cubic antiperovskite Ni3InC | GGA-PBEsol | theoretical density: 9.01 g/cm3 | N(EF): 0.44 per eV per atom
(NF3)(BrF5) in Cm, gap: G0W0 | the Bethe-Salpeter equation (on r2SCAN's bands) | BSE-calculated electron–hole binding energy of the lowest-lying spin-singlet exciton: 3.431 eV | energy separation from S1 to the first bright excitonic state: 0.000 meV | total oscillator strength of the first bright excitonic transition: 0.16 per nm³ | lowest bright exciton oscillator strength for optimally polarised light: 0.5 per nm³ | ΔEST: 773.9 meV